Q: What does GGA-PBEsol give for IrPS [P213] (remark: without LO-TO splitting)?
A: The top zone-centre optical mode is 469 cm-1.